{"formula": "α-cristobalite SiO₂ cut along the (101) plane and hydroxylated to 4.9 Q³ Si–OH groups per nm²", "case": "etch step (*CH2)SiF2(CH3) + HF(g) + NH3(g) → *CH3 + NH3(g) + SiF3(CH3)(g) (HF breaking the last Si-C back bond, with NH3 as the proton's relay), simulation cell of 1.63 nm²", "xc": "HSE06-D3(BJ)//r²SCAN+rVV10 with a ωB97M-V cluster correction", "remark": "r2SCAN+rVV10 missed its lab check on barriers; a higher saddle may lie on the way; a proton is already shared or passed in the adsorbed state; the saddle covers only a later part of the step", "E(TS) − E(adsorbed reactants) [eV]": 1.77}
{"formula": "mixed OH- and H-terminated Ge(100)-(2×1), one of each on every dimer, OH all on one side of the dimer row", "case": "reaction O-H* + Ta(NMe2)5 → O-Ta(NMe2)4* + HNMe2 (first ligand exchange), A = 1.28 nm² per surface cell", "xc": "RPBE//r²SCAN+rVV10", "remark": "r2SCAN+rVV10 missed its lab check on barriers", "surface reaction barrier from the adsorbed reactant, E_act [eV]": 0.16, "ΔE‡ measured from the infinitely separated reactants [eV]": 1.46, "reverse barrier from the adsorbed products [eV]": 1.24, "max(Ej − Ei) over all states i and later states j of the reaction path, including the desorbed state [eV]": 1.46}